Ta7Fe6 (R-3m, rhombohedral) by r2SCAN → DOS near EF (about ±0.4 eV) 0.813 states/eV per atom, spin polarization around the Fermi energy 9.23 %, maximum spin magnetic moment on a single atom 2.254 μB
Zr5FeSb3 (P6_3/mcm, hexagonal), tin on the antimony site, 1 out of 12 by r2SCAN → DOS near EF (about ±0.4 eV) 0.609 states/eV per atom, spin polarization around the Fermi energy 6.20 %, M_tot per cell 6.318 μB, maximum spin magnetic moment on a single atom 2.451 μB
HfZrCN (I-4m2, tetragonal), neutral hafnium antisite on the zirconium site (next to 4 C and 2 N), cell size N_atoms = 32 by HSE06 → DOS near EF (about ±0.4 eV) 0.199 states/eV per atom
TiRh2Al8 (Immm, orthorhombic) by LDA → DOS near EF (about ±0.4 eV) 0.354 states/eV per atom
VMoPt14 (P4/mmm), neutral V-on-Pt antisite (site 5 of 5), 32-atom cell by HSE06 → DOS near EF (about ±0.4 eV) 0.602 states/eV per atom, spin polarization around the Fermi energy 4.59 %, M_tot per cell 5.212 μB, maximum spin magnetic moment on a single atom 1.897 μB
Sc2PdAg (Fm-3m) by optB88-vdW → DOS near EF (about ±0.4 eV) 0.862 states/eV per atom
YZr3Al8 (P3m1, trigonal), neutral zirconium antisite on the aluminum site (site 1 of 4), cell size N_atoms = 36 by PBEsol → DOS near EF (about ±0.4 eV) 0.503 states/eV per atom
Ca2Pd6Ga (C2/m, monoclinic) by vdW-DF3-opt1 → DOS near EF (about ±0.4 eV) 0.411 states/eV per atom
Nb2Mn3Pt (R-3m, rhombohedral), neutral manganese antisite on the niobium site, cell size N_atoms = 24 by PBEsol → DOS near EF (about ±0.4 eV) 1.145 states/eV per atom, spin polarization around the Fermi energy 0.66 %, M_tot per cell 2.664 μB, maximum spin magnetic moment on a single atom 3.062 μB
TiB (Pnma) by HISS → DOS near EF (about ±0.4 eV) 0.333 states/eV per atom
HfAuIn (I4/mmm, tetragonal), neutral indium vacancy, cell size N_atoms = 30 by r2SCAN → DOS near EF (about ±0.4 eV) 0.400 states/eV per atom
RhMnNi2Se8 (C2/m, monoclinic) by r2SCAN (remark: not the ground state) → DOS near EF (about ±0.4 eV) 0.356 states/eV per atom, spin polarization around the Fermi energy 7.95 %, maximum spin magnetic moment on a single atom 3.319 μB